Calculated properties

Q: What does DFT (PBEsol) give for Zr2WSi6 (C222)?
A: The density of states within about 0.2 eV of the Fermi level is 0.241 states/eV per atom, the shear modulus (Hill average) is 125.8 GPa, the Young's modulus (Hill average) is 301.5 GPa, the Poisson's ratio (Hill average) is 0.199, the longitudinal speed of sound in a polycrystal is 7.158 km/s and the transverse speed of sound in a polycrystal is 4.389 km/s.

Task: estimate the DFT (LDA) result for monoclinic Li$_{2}$SbTe$_{4}$Y (#10).
Answer: volume 27 Å³ per atom

Q: What does MACE-MPA-0 (machine-learned potential) give for Mg2PbSnTe4 (Pmm2) (remark: without LO-TO splitting)?
A: The top optical phonon is 184 cm⁻¹.

Task: estimate the vdW-DF-cx result for rhombohedral C$_{3}$Ta$_{2}$TiV (#160).
Answer: density of states within about 0.2 eV of the Fermi level 0.625 states/eV per atom